Computed values

BaSbSe2F [P4/nmm], 121Sb Mössbauer spectrum; r2SCAN+rVV10; isomer shift against InSb (Sb): -5.85 mm/s; quadrupole coupling (Sb): 8.83 mm/s; field gradient Vzz (Sb): -20.1 ×10²¹ V/m²; field gradient's asymmetry (Sb): 0.00
Ge3SbSe6 [P21/m, monoclinic], recoil-free γ-ray resonance absorption by antimony-121; r2SCAN+rVV10; isomer shift against InSb (Sb): -5.35 mm/s; quadrupole coupling (Sb): 6.05 mm/s; field gradient Vzz (Sb): -13.8 ×10²¹ V/m²; field gradient's asymmetry (Sb): 0.40